| formula | symmetry | method | ΔHf [eV/atom] |
|---|---|---|---|
| monoclinic Bi4IrI3 | C2/m | r²SCAN+rVV10 | -0.24 |